{"formula": "WC", "sg": "P6̄m2, no. 187", "case": "WC prototype, fully relaxed shear in the (101̄0)[0001] slip system", "xc": "r2SCAN", "smallest tungsten–carbon separation at maximum stress between atoms that were neighbours at zero strain [Å]": 2.09, "largest separation of initially neighbouring tungsten and carbon atoms at the highest stress reached [Å]": 2.48}